Compound, Symmetry, System, Method, Remark, Result, experiment
HfTi2MoC2N2, C2, C2 configuration, DFT-r2SCAN, -, volume per atom 10.5 A^3/atom, -
Ni3B2, Immm, +2% uniaxial strain along [001], DFT-PBEsol, -, volume per atom 8.4 A^3/atom, -
ZrVSi2O7, C2, ferromagnetic (001) planes stacked antiferromagnetically, DFT-HSE06, -, net magnetization 0.00 μ_B/atom, -
ZnSnSe3, R-3, -, MACE-MPA-0 (machine-learned potential), -, stiffness matrix element C44 2.92 GPa; Poisson's ratio (Voigt–Reuss–Hill average) 0.329, -
Mo4Fe, I4/m, -, MACE-MPA-0 (machine-learned potential), without LO-TO splitting, maximum zone-center phonon frequency (no LO-TO splitting) 224 cm-1, -
Li2TiI6, P-31m, -, HSE06+D3, -, crystal density 4.540 g cm⁻³; mean nearest-neighbor separation 2.784 angstrom; a-axis lattice constant 7.098 angstrom; cell length c 6.901 angstrom; average nearest-neighbor distance at the 3-coordinate I site 2.864 angstrom, -
ScBi, Pm-3m, -, DFT (LDA), -, volume per atom 23.8 A^3/atom, -
Zr2SnSe6, P-31m, -, optB88-vdW, -, B0 35 GPa, -
D022 NbAl3, -, under biaxial strain of +2% in the (110) plane, DFT-HSE06, -, computed band-gap energy 0.00 eV, "unstrained NbAl3 (tI8 (Al3Ti type), I4/mmm): band gap 0 eV (a metal, no gap)"
CdMnOS, P4/nmm, constrained to the CdCoOS lattice, DFT-r2SCAN, -, average DOS within approximately ±0.2 eV of the Fermi level 0.234 states/eV per atom; spin polarization ratio near the Fermi energy 51.46 %; maximum local spin moment 4.173 Bohr magnetons, -
KSbF6, Fm-3m, uniaxial strain ∥ [001]: +0.5%, DFT-PBEsol, -, static dielectric constant ε0 3.2, -
Cs2Cd2AsBi, P4mm, -, DFT (LDA), -, volume per atom 32.0 A^3/atom, -